Calculated properties

Crystal	Case	Theory	off-normal angle of the Cl(SiH₂) trajectory as it gets clear of the surface [°]	in-plane centre-of-mass kinetic energy of the Cl(SiH₂) group as it comes free [eV]	Internal kinetic energy of Cl(SiH₂) at the moment of escape [eV]	Slab kinetic energy as Cl(SiH₂) clears the surface [eV]	Maximum atomic displacement in the slab as the Cl(SiH₂) clears the surface [Å]
Si(110):H (1 H per top Si) + 4.8 HCl/nm²	recoil ejection of Cl from the surface, single trajectory, topmost Cl bonded to 1 surface Si atom and given 4.766 eV of kinetic energy along the outward normal, 1.25 nm² supercell, T = 0 K	r2SCAN molecular dynamics	56	0.21	0.78	0.57	0.69